tetragonal K$_{2}$Na(NH$_{2}$)$_{3}$ [P4$_{2}$/m], hole carriers | r2SCAN + spin-orbit coupling (remark: The holes are so heavy that they may hop rather than move in bands, which the calculation assumes) | Seebeck coefficient at 900 K (doping 1e+18 per cm³) 841 μV/K | Seebeck coefficient at 900 K (doping 1e+19 per cm³) 642 μV/K | Seebeck coefficient at 900 K (doping 1e+20 per cm³) 444 μV/K | Seebeck coefficient at 900 K (doping 1e+21 per cm³) 247 μV/K
K2NiF4-type Rb2MgF4 [I4/mmm], holes | r2SCAN + spin-orbit coupling (remark: The holes are so heavy that they may hop rather than move in bands, which the calculation assumes) | Seebeck coefficient at 900 K (doping 1e+18 per cm³) 967 μV/K | Seebeck coefficient at 900 K (doping 1e+19 per cm³) 769 μV/K | Seebeck coefficient at 900 K (doping 1e+20 per cm³) 571 μV/K | Seebeck coefficient at 900 K (doping 1e+21 per cm³) 373 μV/K
monoclinic Ba$_{2}$Bi$_{2}$O$_{2}$S$_{3}$ [C2/m], n-type conduction | r2SCAN + spin-orbit coupling | Seebeck coefficient at 900 K (doping 1e+18 per cm³) -684 μV/K | Seebeck coefficient at 900 K (doping 1e+19 per cm³) -486 μV/K | Seebeck coefficient at 900 K (doping 1e+20 per cm³) -287 μV/K | Seebeck coefficient at 900 K (doping 1e+21 per cm³) -81 μV/K
CaGaO(BO3) [Ccc2], holes | r2SCAN + spin-orbit coupling (remark: The holes are so heavy that they may hop rather than move in bands, which the calculation assumes) | Seebeck coefficient at 900 K (doping 1e+18 per cm³) 884 μV/K | Seebeck coefficient at 900 K (doping 1e+19 per cm³) 686 μV/K | Seebeck coefficient at 900 K (doping 1e+20 per cm³) 487 μV/K | Seebeck coefficient at 900 K (doping 1e+21 per cm³) 287 μV/K
Cu2SiSe3 [Cc], electrons | HSE06 + spin-orbit coupling | Seebeck coefficient at 900 K (doping 1e+18 per cm³) -462 μV/K | Seebeck coefficient at 900 K (doping 1e+19 per cm³) -276 μV/K | Seebeck coefficient at 900 K (doping 1e+20 per cm³) -158 μV/K | Seebeck coefficient at 900 K (doping 1e+21 per cm³) -87 μV/K
BaMoO4 [I41/amd], electrons | r2SCAN + spin-orbit coupling | Seebeck coefficient at 900 K (doping 1e+18 per cm³) -654 μV/K | Seebeck coefficient at 900 K (doping 1e+19 per cm³) -456 μV/K | Seebeck coefficient at 900 K (doping 1e+20 per cm³) -262 μV/K | Seebeck coefficient at 900 K (doping 1e+21 per cm³) -95 μV/K
orthorhombic La$_{2}$WN$_{4}$ [Fddd], n-type conduction | r2SCAN + spin-orbit coupling | Seebeck coefficient at 900 K (doping 1e+18 per cm³) -548 μV/K | Seebeck coefficient at 900 K (doping 1e+19 per cm³) -352 μV/K | Seebeck coefficient at 900 K (doping 1e+20 per cm³) -169 μV/K
hexagonal elpasolite Cs$_{2}$NaAlF$_{6}$, hole carriers | r2SCAN + spin-orbit coupling (remark: The holes are so heavy that they may hop rather than move in bands, which the calculation assumes) | Seebeck coefficient at 900 K (doping 1e+18 per cm³) 951 μV/K | Seebeck coefficient at 900 K (doping 1e+19 per cm³) 753 μV/K | Seebeck coefficient at 900 K (doping 1e+20 per cm³) 555 μV/K | Seebeck coefficient at 900 K (doping 1e+21 per cm³) 358 μV/K
DyCuPb [P63mc], electrons | hybrid DFT (HSE06) | Seebeck coefficient at 900 K (doping 1e+18 per cm³) -26 μV/K | Seebeck coefficient at 900 K (doping 1e+19 per cm³) -26 μV/K | Seebeck coefficient at 900 K (doping 1e+20 per cm³) -27 μV/K | Seebeck coefficient at 900 K (doping 1e+21 per cm³) -31 μV/K
monoclinic SrP$_{2}$ [P2$_{1}$/c], hole carriers | r2SCAN + spin-orbit coupling (remark: The undoped crystal's own electrons and holes change the coefficient by 10 μV/K or more up to 10¹⁸ per cm³ at 900 K, and the second set's often at heavier doping and lower temperature too. Those values hang on the gap, and on giving electrons and holes the same relaxation time. r2SCAN usually makes a gap too narrow. HSE06 gives these bands a gap of 1.44 eV) | Seebeck coefficient at 900 K (doping 1e+18 per cm³) 583 μV/K | Seebeck coefficient at 900 K (doping 1e+19 per cm³) 486 μV/K | Seebeck coefficient at 900 K (doping 1e+20 per cm³) 293 μV/K | Seebeck coefficient at 900 K (doping 1e+21 per cm³) 131 μV/K
orthorhombic LaTa$_{3}$O$_{9}$ [Pnma], n-type conduction | HSE06 + spin-orbit coupling | Seebeck coefficient at 900 K (doping 1e+18 per cm³) -750 μV/K | Seebeck coefficient at 900 K (doping 1e+19 per cm³) -552 μV/K | Seebeck coefficient at 900 K (doping 1e+20 per cm³) -353 μV/K | Seebeck coefficient at 900 K (doping 1e+21 per cm³) -152 μV/K
orthorhombic Ag$_{3}$(PF$_{6}$)F$_{2}$ [C222], n-type conduction | HSE06 + spin-orbit coupling | Seebeck coefficient at 900 K (doping 1e+18 per cm³) -602 μV/K | Seebeck coefficient at 900 K (doping 1e+19 per cm³) -405 μV/K | Seebeck coefficient at 900 K (doping 1e+20 per cm³) -214 μV/K | Seebeck coefficient at 900 K (doping 1e+21 per cm³) -63 μV/K
rhombohedral K$_{2}$Cd(SeO$_{3}$)$_{2}$ [R-3m], n-type conduction | HSE06 + spin-orbit coupling | Seebeck coefficient at 900 K (doping 1e+18 per cm³) -715 μV/K | Seebeck coefficient at 900 K (doping 1e+19 per cm³) -518 μV/K | Seebeck coefficient at 900 K (doping 1e+20 per cm³) -327 μV/K | Seebeck coefficient at 900 K (doping 1e+21 per cm³) -168 μV/K
orthorhombic MgZn$_{3}$O$_{4}$ [Pmn2$_{1}$], n-type conduction | r2SCAN + spin-orbit coupling | Seebeck coefficient at 900 K (doping 1e+18 per cm³) -468 μV/K | Seebeck coefficient at 900 K (doping 1e+19 per cm³) -274 μV/K | Seebeck coefficient at 900 K (doping 1e+20 per cm³) -109 μV/K
tetragonal CsNa$_{3}$Li$_{12}$Ge$_{4}$O$_{16}$ [I4/m], n-type conduction | HSE06 + spin-orbit coupling | Seebeck coefficient at 900 K (doping 1e+18 per cm³) -546 μV/K | Seebeck coefficient at 900 K (doping 1e+19 per cm³) -349 μV/K | Seebeck coefficient at 900 K (doping 1e+20 per cm³) -166 μV/K
tetragonal Al$_{2}$BiAs [I-42d], n-type conduction | HSE06 + spin-orbit coupling | Seebeck coefficient at 900 K (doping 1e+18 per cm³) -584 μV/K | Seebeck coefficient at 900 K (doping 1e+19 per cm³) -395 μV/K | Seebeck coefficient at 900 K (doping 1e+20 per cm³) -230 μV/K | Seebeck coefficient at 900 K (doping 1e+21 per cm³) -109 μV/K
15R-zinc monosulfide [R3m], hole carriers | r2SCAN + spin-orbit coupling | Seebeck coefficient at 900 K (doping 1e+18 per cm³) 721 μV/K | Seebeck coefficient at 900 K (doping 1e+19 per cm³) 523 μV/K | Seebeck coefficient at 900 K (doping 1e+20 per cm³) 327 μV/K | Seebeck coefficient at 900 K (doping 1e+21 per cm³) 150 μV/K
monoclinic C$_{12}$H$_{24}$CaCl$_{2}$N$_{6}$O$_{7}$ [C2], hole carriers | r2SCAN + spin-orbit coupling | Seebeck coefficient at 900 K (doping 1e+18 per cm³) 762 μV/K | Seebeck coefficient at 900 K (doping 1e+19 per cm³) 564 μV/K | Seebeck coefficient at 900 K (doping 1e+20 per cm³) 364 μV/K | Seebeck coefficient at 900 K (doping 1e+21 per cm³) 156 μV/K
monoclinic LiB$_{2}$N$_{2}$H$_{11}$ [P2$_{1}$/c], n-type conduction | r2SCAN + spin-orbit coupling | Seebeck coefficient at 900 K (doping 1e+18 per cm³) -750 μV/K | Seebeck coefficient at 900 K (doping 1e+19 per cm³) -552 μV/K | Seebeck coefficient at 900 K (doping 1e+20 per cm³) -354 μV/K | Seebeck coefficient at 900 K (doping 1e+21 per cm³) -160 μV/K
monoclinic YScO$_{2}$Te [P2$_{1}$/m], n-type conduction | r2SCAN + spin-orbit coupling | Seebeck coefficient at 900 K (doping 1e+18 per cm³) -680 μV/K | Seebeck coefficient at 900 K (doping 1e+19 per cm³) -483 μV/K | Seebeck coefficient at 900 K (doping 1e+20 per cm³) -289 μV/K | Seebeck coefficient at 900 K (doping 1e+21 per cm³) -127 μV/K
Sn5O2(PO4)2 [P-1], electrons | r2SCAN + spin-orbit coupling | Seebeck coefficient at 900 K (doping 1e+18 per cm³) -638 μV/K | Seebeck coefficient at 900 K (doping 1e+19 per cm³) -440 μV/K | Seebeck coefficient at 900 K (doping 1e+20 per cm³) -247 μV/K | Seebeck coefficient at 900 K (doping 1e+21 per cm³) -88 μV/K
monoclinic Sr$_{2}$(SeO$_{4}$)F$_{2}$ [C2/c], n-type conduction | HSE06 + spin-orbit coupling | Seebeck coefficient at 900 K (doping 1e+18 per cm³) -570 μV/K | Seebeck coefficient at 900 K (doping 1e+19 per cm³) -373 μV/K | Seebeck coefficient at 900 K (doping 1e+20 per cm³) -187 μV/K | Seebeck coefficient at 900 K (doping 1e+21 per cm³) -50 μV/K
chalcopyrite ZnSiAs2 [I-42d], electrons | HSE06 + spin-orbit coupling | Seebeck coefficient at 900 K (doping 1e+18 per cm³) -659 μV/K | Seebeck coefficient at 900 K (doping 1e+19 per cm³) -461 μV/K | Seebeck coefficient at 900 K (doping 1e+20 per cm³) -272 μV/K | Seebeck coefficient at 900 K (doping 1e+21 per cm³) -126 μV/K
monoclinic BYF (BaY$_{2}$F$_{8}$) [C2/m], n-type conduction | HSE06 + spin-orbit coupling | Seebeck coefficient at 900 K (doping 1e+18 per cm³) -700 μV/K | Seebeck coefficient at 900 K (doping 1e+19 per cm³) -502 μV/K | Seebeck coefficient at 900 K (doping 1e+20 per cm³) -310 μV/K | Seebeck coefficient at 900 K (doping 1e+21 per cm³) -152 μV/K